Computed values

Crystal, System, Method, Remark, Result
amorphous Ga-Zn oxide (Ga:Zn = 1:5), "O atom (bonded to 2 Ga and 1 Zn; 2.78 Å from the defect) at an O vacancy holding one H (charge +1; as H on metal; the missing O was bonded to 1 Ga and 3 Zn; nearest metals Ga at 1.8 Å, Zn at 2.1 Å, Zn at 2.6 Å, Zn at 2.8 Å and Ga at 3.2 Å)", HSE06 on r²SCAN geometries, such values missed their lab check; a learned potential made the glass, ¹⁷O quadrupole coupling C_Q (eQV_zz/h) 5.77 MHz
amorphous InZnO_x (In/Zn = 5/1), "O atom (bonded to 4 In at 2.11 to 2.35 Å), sample 3, generated by quenching, no defect introduced", r²SCAN with semicore states, such values missed their lab check; a learned potential made the glass, ¹⁷O quadrupole coupling C_Q (eQV_zz/h) 2.76 MHz
"amorphous mixed oxide of indium, gallium and zinc in the atomic proportions 4:1:1", "O atom (bonded to 4 In; 2.90 Å from the defect) at an O vacancy holding one H (charge +1; as H on metal; the missing O was bonded to 3 In and 1 Zn; nearest metals In at 2.2 Å, In at 2.3 Å, Zn at 2.5 Å, In at 2.6 Å and Ga at 3.3 Å)", r2SCAN meta-GGA, such values missed their lab check; a learned potential made the glass, ¹⁷O quadrupole coupling C_Q (eQV_zz/h) -1.60 MHz; asymmetry parameter η of the electric field gradient tensor 0.86
amorphous InGaO_x (In/Ga = 1/5), "O atom (bonded to 1 In and 2 Ga; 3.87 Å from the defect) at an O vacancy with two H 4.0 and 5.8 Å away (charge +2; as one H on metal and a hydroxyl; the missing O was bonded to 3 Ga; the metals nearest to the vacant site are Ga at 2.1 Å, Ga at 2.2 Å, Ga at 2.6 Å, Ga at 2.8 Å and Ga at 3.0 Å)", HSE06 on r²SCAN geometries, such values missed their lab check; a learned potential made the glass; includes a lasting rearrangement of the glass, ¹⁷O quadrupole coupling C_Q (eQV_zz/h) 6.09 MHz
amorphous InZnO_x (In/Zn = 2/1), "O atom (bonded to 2 In and 2 Zn at 1.99 to 2.25 Å), sample 8, generated by quenching, no defect introduced", r²SCAN with semicore states, such values missed their lab check; a learned potential made the glass, ¹⁷O quadrupole coupling C_Q (eQV_zz/h) 4.53 MHz
amorphous In-Ga oxide (In:Ga = 2:1), "O atom (bonded to 2 In and 1 Ga; 3.65 Å from the defect) at an O vacancy (charge 0; the missing O was bonded to 2 In and 1 Ga; nearest metals In at 1.9 Å, In at 2.1 Å, Ga at 2.2 Å, In at 3.6 Å and In at 3.6 Å)", LAK on r²SCAN geometries, such values missed their lab check; a learned potential made the glass; it may ionize in a larger cell, ¹⁷O quadrupole coupling C_Q (eQV_zz/h) 4.11 MHz
amorphous GaZnO_x (Ga/Zn = 1/1), "O atom (bonded to 2 Ga and 1 Zn; 3.19 Å from the defect) at interstitial H (charge +1; as a hydroxyl; nearest metals Zn at 2.3 Å, Ga at 2.6 Å, Ga at 2.6 Å, Zn at 2.6 Å and Zn at 2.7 Å)", LAK on r²SCAN geometries, such values missed their lab check; a learned potential made the glass, ¹⁷O quadrupole coupling C_Q (eQV_zz/h) 5.85 MHz
amorphous GaZnO_x (Ga/Zn = 5/1), "O atom (bonded to 3 Ga; 3.19 Å from the defect) at an O vacancy (charge +2; the missing O was bonded to 3 Ga; nearest metals Ga at 1.9 Å, Ga at 2.6 Å, Ga at 2.8 Å, Ga at 3.0 Å and Ga at 3.0 Å)", r2SCAN meta-GGA, such values missed their lab check; a learned potential made the glass; includes a lasting rearrangement of the glass, ¹⁷O quadrupole coupling C_Q (eQV_zz/h) 5.03 MHz; asymmetry parameter η of the electric field gradient tensor 0.56
amorphous In-Ga-Zn oxide (In:Ga:Zn = 1:1:4), "O atom (bonded to 1 In and 3 Zn; 3.27 Å from the defect) at interstitial H (charge +1; as a hydroxyl; nearest metals Zn at 2.4 Å, Zn at 2.4 Å, Zn at 2.4 Å, Zn at 2.6 Å and In at 2.7 Å)", r2SCAN meta-GGA, such values missed their lab check; a learned potential made the glass; includes a lasting rearrangement of the glass, ¹⁷O quadrupole coupling C_Q (eQV_zz/h) 3.28 MHz; asymmetry parameter η of the electric field gradient tensor 0.59
"amorphous mixed oxide of indium, gallium and zinc in the atomic proportions 2:1:3", "O atom (bonded to 1 In and 3 Zn; 3.66 Å from the defect) at an O vacancy (charge +2; the missing O was bonded to 3 In and 1 Zn; nearest metals In at 2.1 Å, In at 2.4 Å, In at 2.7 Å, Zn at 2.8 Å and Zn at 3.4 Å)", LAK on r²SCAN geometries, "such values missed their lab check; a learned potential made the glass; includes a lasting rearrangement of the glass; the sign means little, as η is near 1", ¹⁷O quadrupole coupling C_Q (eQV_zz/h) 2.39 MHz
amorphous InGaO_x (In/Ga = 1/1), "O atom (neighbours Ga at 2.01 Å (which has 4 O), In at 2.17 Å (5 O), In at 2.19 Å (6 O), In at 2.22 Å (5 O); 1.63 Å from the defect) at an O vacancy (charge +2; the missing O was bonded to 4 In; nearest metals In at 2.1 Å, In at 2.2 Å, In at 2.2 Å, In at 2.2 Å and Ga at 3.4 Å)", HSE06 on r²SCAN geometries, such values missed their lab check; a learned potential made the glass, ¹⁷O quadrupole coupling C_Q (eQV_zz/h) 2.21 MHz; asymmetry parameter η of the electric field gradient tensor 0.35
amorphous In-Ga-Zn oxide (In:Ga:Zn = 2:3:1), "O atom (bonded to 3 In and 1 Ga; 3.14 Å from the defect) at interstitial H (charge -1; as a hydroxyl; nearest metals Ga at 2.4 Å, Zn at 2.6 Å, In at 2.8 Å, Ga at 3.0 Å and Ga at 3.1 Å)", LAK on r²SCAN geometries, "such values missed their lab check; a learned potential made the glass; metals trap two of the electrons, and in HSE06 such forms are almost never as stable as charge +1; includes a lasting rearrangement of the glass", ¹⁷O quadrupole coupling C_Q (eQV_zz/h) 1.42 MHz
amorphous InGaO_x (In/Ga = 1/2), "O atom (bonded to 4 Ga at 1.97 to 2.06 Å), sample 5, generated by quenching, no defect introduced", r²SCAN with semicore states, such values missed their lab check; a learned potential made the glass, ¹⁷O quadrupole coupling C_Q (eQV_zz/h) 2.21 MHz
"amorphous mixed oxide of indium, gallium and zinc in the atomic proportions 1:4:1", "O atom (bonded to 1 In, 1 Ga and 1 Zn; 2.81 Å from the defect) at an O vacancy holding two H (charge +2; as one H on metal and a hydroxyl; the missing O was bonded to 3 Ga and 1 Zn; nearest metals Ga at 1.8 Å, Ga at 2.0 Å, Ga at 2.4 Å, Zn at 2.7 Å and Ga at 3.5 Å)", LAK on r²SCAN geometries, such values missed their lab check; a learned potential made the glass, ¹⁷O quadrupole coupling C_Q (eQV_zz/h) 4.79 MHz
"amorphous mixed oxide of indium, gallium and zinc in the atomic proportions 3:2:1", "O atom (bonded to 2 Ga and 1 Zn at 1.82 to 1.98 Å), sample 6, generated by quenching, no defect introduced", LAK on r²SCAN geometries, such values missed their lab check; a learned potential made the glass, ¹⁷O quadrupole coupling C_Q (eQV_zz/h) 4.64 MHz
amorphous InGaZnO4 of low density (5.24 g/cm³), "O atom (bonded to 2 In and 1 Ga; 3.69 Å from the defect) at an O vacancy with one H 2.1 Å away (charge -1; as H on metal; the missing O was bonded to 2 Ga and 1 Zn; the metals nearest to the vacant site are Ga at 1.4 Å, Ga at 1.4 Å, Zn at 1.9 Å, Ga at 3.8 Å and In at 3.8 Å)", r2SCAN meta-GGA, "such values missed their lab check; a learned potential made the glass; metals trap two of the electrons, and in HSE06 such forms are almost never as stable as charge +1", ¹⁷O quadrupole coupling C_Q (eQV_zz/h) 5.25 MHz; asymmetry parameter η of the electric field gradient tensor 0.20
amorphous InZnO_x (In/Zn = 1/2), "O atom (bonded to 1 In and 2 Zn; to 1 In and 3 Zn without the defect; 1.75 Å from the defect) at interstitial H (charge +1; as a hydroxyl; nearest metals Zn at 2.3 Å, Zn at 2.5 Å, Zn at 2.5 Å, In at 2.6 Å and Zn at 2.7 Å)", r2SCAN meta-GGA, such values missed their lab check; a learned potential made the glass, ¹⁷O quadrupole coupling C_Q (eQV_zz/h) 4.83 MHz; asymmetry parameter η of the electric field gradient tensor 0.07
amorphous In-Ga-Zn oxide (In:Ga:Zn = 3:1:2), "O atom (bonded to 4 In; 2.52 Å from the defect) at an O vacancy holding one H (charge -1; as H on metal; the missing O was bonded to 3 In and 1 Ga; nearest metals In at 2.0 Å, Ga at 2.1 Å, In at 2.2 Å, In at 2.2 Å and Zn at 3.3 Å)", LAK on r²SCAN geometries, "such values missed their lab check; a learned potential made the glass; it may ionize in a larger cell; metals trap two of the electrons, and in HSE06 such forms are almost never as stable as charge +1", ¹⁷O quadrupole coupling C_Q (eQV_zz/h) 4.19 MHz
amorphous GaZnO_x (Ga/Zn = 2/1), "O atom (bonded to 3 Ga; 2.76 Å from the defect) at an O vacancy (charge 0; the missing O was bonded to 2 Ga and 1 Zn; nearest metals Zn at 1.6 Å, Ga at 1.7 Å, Ga at 2.4 Å, Ga at 3.1 Å and Ga at 3.2 Å)", HSE06 on r²SCAN geometries, such values missed their lab check; a learned potential made the glass, ¹⁷O quadrupole coupling C_Q (eQV_zz/h) 6.80 MHz
amorphous In-Ga oxide (In:Ga = 3:1), "O atom (bonded to 1 In and 2 Ga; 3.85 Å from the defect) at an O vacancy (charge 0; the missing O was bonded to 3 In and 1 Ga; nearest metals Ga at 1.6 Å, In at 2.0 Å, In at 2.3 Å, In at 2.7 Å and Ga at 3.4 Å)", HSE06 on r²SCAN geometries, such values missed their lab check; a learned potential made the glass; it may ionize in a larger cell, ¹⁷O quadrupole coupling C_Q (eQV_zz/h) 4.66 MHz
a-In2O3, "O atom (bonded to 4 In; 3.77 Å from the defect) at interstitial H (charge -1; as H on metal; nearest metals In at 1.9 Å, In at 2.0 Å, In at 2.8 Å, In at 3.0 Å and In at 3.3 Å)", r2SCAN meta-GGA, such values missed their lab check; a learned potential made the glass; usually not the lowest form at this charge, ¹⁷O quadrupole coupling C_Q (eQV_zz/h) 1.99 MHz; asymmetry parameter η of the electric field gradient tensor 0.61
amorphous InZnO_x (In/Zn = 1/5), "O atom (bonded to 4 Zn; 3.09 Å from the defect) at interstitial H (charge -1; as H on metal; nearest metals Zn at 1.6 Å, Zn at 1.7 Å, Zn at 2.9 Å, Zn at 3.2 Å and Zn at 3.2 Å)", r2SCAN meta-GGA, such values missed their lab check; a learned potential made the glass; usually not the lowest form at this charge; includes a lasting rearrangement of the glass, ¹⁷O quadrupole coupling C_Q (eQV_zz/h) 2.82 MHz; asymmetry parameter η of the electric field gradient tensor 0.33
amorphous InZnO_x (In/Zn = 1/1), "O atom (bonded to 1 In and 3 Zn at 1.90 to 2.16 Å), sample 6, generated by quenching, no defect introduced", LAK on r²SCAN geometries, such values missed their lab check; a learned potential made the glass, ¹⁷O quadrupole coupling C_Q (eQV_zz/h) 3.05 MHz
amorphous Ga2O3, "O atom (bonded to 3 Ga; 3.19 Å from the defect) at an O vacancy holding one H (charge +1; as H on metal; the missing O was bonded to 3 Ga; nearest metals Ga at 1.7 Å, Ga at 1.9 Å, Ga at 2.3 Å, Ga at 3.0 Å and Ga at 3.7 Å)", HSE06 on r²SCAN geometries, such values missed their lab check; a learned potential made the glass, ¹⁷O quadrupole coupling C_Q (eQV_zz/h) 5.13 MHz